Simulation summary

L21 CeCu2In by r²SCAN => plasma frequency 3.27 eV, rms Fermi velocity 2.94 ×10⁵ m/s, resistivity times mean free path 20.8 ×10⁻¹⁶ Ω m², spin polarisation of current -54 %
Mg-Au-Al compound Mg3Au4Al2 (C2/m, no. 12) by r²SCAN => plasma frequency 6.69 eV, rms Fermi velocity 10.7 ×10⁵ m/s, resistivity times mean free path 12.2 ×10⁻¹⁶ Ω m², lowest plasma frequency 6.15 eV, highest plasma frequency 7.05 eV, resistivity times mean free path along best axis 10.8 ×10⁻¹⁶ Ω m²
W-Mo compound W2Mo (I4/mmm, no. 139) by r²SCAN => plasma frequency 7.51 eV, rms Fermi velocity 8.90 ×10⁵ m/s, resistivity times mean free path 8.14 ×10⁻¹⁶ Ω m², lowest plasma frequency 7.46 eV, highest plasma frequency 7.63 eV, resistivity times mean free path along best axis 7.67 ×10⁻¹⁶ Ω m²
Bi2PtO4 (bismuth platinum oxide) (P4/ncc, no. 130) by r²SCAN => plasma frequency 1.57 eV, rms Fermi velocity 2.97 ×10⁵ m/s, resistivity times mean free path 63.0 ×10⁻¹⁶ Ω m², lowest plasma frequency 1.01 eV, highest plasma frequency 2.31 eV, resistivity times mean free path along best axis 30.7 ×10⁻¹⁶ Ω m²
Nb2OsB2 (niobium osmium boride) (P4/mnc, no. 128) by r²SCAN => plasma frequency 2.88 eV, rms Fermi velocity 2.87 ×10⁵ m/s, resistivity times mean free path 18.5 ×10⁻¹⁶ Ω m², lowest plasma frequency 2.80 eV, highest plasma frequency 3.02 eV, resistivity times mean free path along best axis 16.4 ×10⁻¹⁶ Ω m²
MnRhO4 (manganese rhodium oxide) (Cmmm, no. 65) by r2SCAN+U => plasma frequency 1.54 eV, rms Fermi velocity 1.79 ×10⁵ m/s, resistivity times mean free path 40.6 ×10⁻¹⁶ Ω m², lowest plasma frequency 1.23 eV, highest plasma frequency 1.91 eV, resistivity times mean free path along best axis 27.2 ×10⁻¹⁶ Ω m²
Ba2CaCu2MoO8 (P4/mmm, no. 123) by r2SCAN+U => plasma frequency 2.16 eV, rms Fermi velocity 4.70 ×10⁵ m/s, resistivity times mean free path 52.7 ×10⁻¹⁶ Ω m², lowest plasma frequency 0.02 eV, highest plasma frequency 2.65 eV, resistivity times mean free path along best axis 35.1 ×10⁻¹⁶ Ω m²
LaMn4Ge6 (lanthanum manganese germanide) (Cm, no. 8) by r²SCAN => plasma frequency 1.55 eV, rms Fermi velocity 2.22 ×10⁵ m/s, resistivity times mean free path 50.9 ×10⁻¹⁶ Ω m², lowest plasma frequency 1.29 eV, highest plasma frequency 1.71 eV, resistivity times mean free path along best axis 42.5 ×10⁻¹⁶ Ω m²
Ba-Sr-La-Ir compound BaSr2LaIr (P4/mmm, no. 123) by r²SCAN => plasma frequency 2.31 eV, rms Fermi velocity 3.34 ×10⁵ m/s, resistivity times mean free path 33.1 ×10⁻¹⁶ Ω m², lowest plasma frequency 2.18 eV, highest plasma frequency 2.55 eV, resistivity times mean free path along best axis 27.7 ×10⁻¹⁶ Ω m²
Sc-Zr-Ru-Bi compound Sc3Zr3RuBi2 (P-62m, no. 189) by r²SCAN => plasma frequency 2.43 eV, rms Fermi velocity 2.18 ×10⁵ m/s, resistivity times mean free path 20.2 ×10⁻¹⁶ Ω m², lowest plasma frequency 1.79 eV, highest plasma frequency 3.37 eV, resistivity times mean free path along best axis 11.6 ×10⁻¹⁶ Ω m²
Zr-Cu-Zn compound ZrCu4Zn5 (P4/mmm, no. 123) by r²SCAN => plasma frequency 6.80 eV, rms Fermi velocity 8.03 ×10⁵ m/s, resistivity times mean free path 8.91 ×10⁻¹⁶ Ω m², lowest plasma frequency 5.87 eV, highest plasma frequency 7.22 eV, resistivity times mean free path along best axis 7.87 ×10⁻¹⁶ Ω m²
Sr-Y-Mg-Ni compound SrYMg2Ni8 (R3m, no. 160) by r²SCAN => plasma frequency 2.96 eV, rms Fermi velocity 2.32 ×10⁵ m/s, resistivity times mean free path 16.9 ×10⁻¹⁶ Ω m², lowest plasma frequency 2.83 eV, highest plasma frequency 3.02 eV, resistivity times mean free path along best axis 16.2 ×10⁻¹⁶ Ω m²
SrMg5Ge2 (Immm) by r²SCAN => plasma frequency 2.53 eV, rms Fermi velocity 4.39 ×10⁵ m/s, resistivity times mean free path 36.6 ×10⁻¹⁶ Ω m², lowest plasma frequency 2.14 eV, highest plasma frequency 2.73 eV, resistivity times mean free path along best axis 30.4 ×10⁻¹⁶ Ω m²
Tb12Re5C15 (terbium rhenium carbide) (P-62m, no. 189) by r²SCAN => plasma frequency 1.37 eV, rms Fermi velocity 2.05 ×10⁵ m/s, resistivity times mean free path 59.0 ×10⁻¹⁶ Ω m², lowest plasma frequency 1.37 eV, highest plasma frequency 1.38 eV, resistivity times mean free path along best axis 52.8 ×10⁻¹⁶ Ω m²
La-Cu-Au compound LaCuAu (P-6m2, no. 187) by r²SCAN => plasma frequency 5.00 eV, rms Fermi velocity 6.03 ×10⁵ m/s, resistivity times mean free path 12.5 ×10⁻¹⁶ Ω m², lowest plasma frequency 4.20 eV, highest plasma frequency 5.35 eV, resistivity times mean free path along best axis 11.1 ×10⁻¹⁶ Ω m²
Hf-Ta-Co compound Hf2TaCo (P4/mmm, no. 123) by r²SCAN => plasma frequency 4.45 eV, rms Fermi velocity 4.15 ×10⁵ m/s, resistivity times mean free path 11.6 ×10⁻¹⁶ Ω m², lowest plasma frequency 3.00 eV, highest plasma frequency 5.02 eV, resistivity times mean free path along best axis 9.21 ×10⁻¹⁶ Ω m²
La-Ru-Au compound La4RuAu (C2/c, no. 15) by r²SCAN => plasma frequency 2.03 eV, rms Fermi velocity 2.21 ×10⁵ m/s, resistivity times mean free path 28.6 ×10⁻¹⁶ Ω m², lowest plasma frequency 1.83 eV, highest plasma frequency 2.18 eV, resistivity times mean free path along best axis 26.1 ×10⁻¹⁶ Ω m²
Mn-Cu-Ga compound MnCu6Ga (P-6m2, no. 187) by r²SCAN => plasma frequency 4.12 eV, rms Fermi velocity 5.14 ×10⁵ m/s, resistivity times mean free path 16.4 ×10⁻¹⁶ Ω m², lowest plasma frequency 3.82 eV, highest plasma frequency 4.26 eV, resistivity times mean free path along best axis 15.8 ×10⁻¹⁶ Ω m²
Zr-Zn-Al compound Zr3ZnAl (Cmcm, no. 63) by r²SCAN => plasma frequency 2.62 eV, rms Fermi velocity 2.84 ×10⁵ m/s, resistivity times mean free path 24.5 ×10⁻¹⁶ Ω m², lowest plasma frequency 1.47 eV, highest plasma frequency 3.12 eV, resistivity times mean free path along best axis 18.2 ×10⁻¹⁶ Ω m²
Mg-Ir-In compound MgIr2In2 (Immm, no. 71) by r²SCAN => plasma frequency 5.15 eV, rms Fermi velocity 7.64 ×10⁵ m/s, resistivity times mean free path 14.7 ×10⁻¹⁶ Ω m², lowest plasma frequency 3.85 eV, highest plasma frequency 5.77 eV, resistivity times mean free path along best axis 12.3 ×10⁻¹⁶ Ω m²
Y5Co (C2/m) by r²SCAN => plasma frequency 1.58 eV, rms Fermi velocity 2.00 ×10⁵ m/s, resistivity times mean free path 42.4 ×10⁻¹⁶ Ω m², lowest plasma frequency 0.99 eV, highest plasma frequency 2.15 eV, resistivity times mean free path along best axis 24.2 ×10⁻¹⁶ Ω m²
Ba3CoC4 (C2/m) by r²SCAN => plasma frequency 1.65 eV, rms Fermi velocity 2.43 ×10⁵ m/s, resistivity times mean free path 48.1 ×10⁻¹⁶ Ω m², lowest plasma frequency 1.14 eV, highest plasma frequency 1.91 eV, resistivity times mean free path along best axis 37.0 ×10⁻¹⁶ Ω m²
Ba-Au-Sn compound Ba3Au3Sn8 (C2/m, no. 12) by r²SCAN => plasma frequency 2.62 eV, rms Fermi velocity 5.18 ×10⁵ m/s, resistivity times mean free path 39.7 ×10⁻¹⁶ Ω m², lowest plasma frequency 1.94 eV, highest plasma frequency 3.40 eV, resistivity times mean free path along best axis 25.3 ×10⁻¹⁶ Ω m²
Ag5AuSe4 (silver gold selenide) (C2/m, no. 12) by r²SCAN => plasma frequency 1.27 eV, rms Fermi velocity 2.59 ×10⁵ m/s, resistivity times mean free path 85.8 ×10⁻¹⁶ Ω m², lowest plasma frequency 0.98 eV, highest plasma frequency 1.62 eV, resistivity times mean free path along best axis 55.9 ×10⁻¹⁶ Ω m²
Ag-Au-Sn compound Ag2Au9Sn (P4/mmm, no. 123) by r²SCAN => plasma frequency 6.72 eV, rms Fermi velocity 9.87 ×10⁵ m/s, resistivity times mean free path 11.2 ×10⁻¹⁶ Ω m², lowest plasma frequency 6.51 eV, highest plasma frequency 6.83 eV, resistivity times mean free path along best axis 10.9 ×10⁻¹⁶ Ω m²
Zr3VSe6 (zirconium vanadium selenide) (R-3, no. 148) by r²SCAN => plasma frequency 2.75 eV, rms Fermi velocity 4.10 ×10⁵ m/s, resistivity times mean free path 26.9 ×10⁻¹⁶ Ω m², lowest plasma frequency 0.68 eV, highest plasma frequency 3.33 eV, resistivity times mean free path along best axis 18.3 ×10⁻¹⁶ Ω m²
Ca-Ni compound CaNi5 (Imma, no. 74) by r²SCAN => plasma frequency 4.30 eV, rms Fermi velocity 3.31 ×10⁵ m/s, resistivity times mean free path 10.8 ×10⁻¹⁶ Ω m², lowest plasma frequency 4.07 eV, highest plasma frequency 4.67 eV, resistivity times mean free path along best axis 8.81 ×10⁻¹⁶ Ω m²
AgInSe2 (R3m) by r2SCAN+rVV10 => plasma frequency 1.14 eV, rms Fermi velocity 2.68 ×10⁵ m/s, resistivity times mean free path 115 ×10⁻¹⁶ Ω m², lowest plasma frequency 0.64 eV, highest plasma frequency 1.32 eV, resistivity times mean free path along best axis 86.3 ×10⁻¹⁶ Ω m²
Fe2NiPd9 (P4/mmm) by r²SCAN => plasma frequency 5.14 eV, rms Fermi velocity 4.39 ×10⁵ m/s, resistivity times mean free path 11.6 ×10⁻¹⁶ Ω m², lowest plasma frequency 4.97 eV, highest plasma frequency 5.23 eV, resistivity times mean free path along best axis 10.9 ×10⁻¹⁶ Ω m²
Y3Mg8 (R-3m) by r²SCAN => plasma frequency 3.26 eV, rms Fermi velocity 4.51 ×10⁵ m/s, resistivity times mean free path 22.2 ×10⁻¹⁶ Ω m², lowest plasma frequency 3.22 eV, highest plasma frequency 3.29 eV, resistivity times mean free path along best axis 21.5 ×10⁻¹⁶ Ω m²
Cu-Ag-Ga compound CuAgGa2 (R3m, no. 160) by r²SCAN => plasma frequency 8.33 eV, rms Fermi velocity 11.4 ×10⁵ m/s, resistivity times mean free path 8.50 ×10⁻¹⁶ Ω m², lowest plasma frequency 7.73 eV, highest plasma frequency 8.62 eV, resistivity times mean free path along best axis 7.82 ×10⁻¹⁶ Ω m²
NpSe3 (neptunium selenide) (P21/m, no. 11) by r2SCAN+rVV10 => plasma frequency 0.48 eV, rms Fermi velocity 1.63 ×10⁵ m/s, resistivity times mean free path 593 ×10⁻¹⁶ Ω m², lowest plasma frequency 0.01 eV, highest plasma frequency 0.62 eV, resistivity times mean free path along best axis 348 ×10⁻¹⁶ Ω m²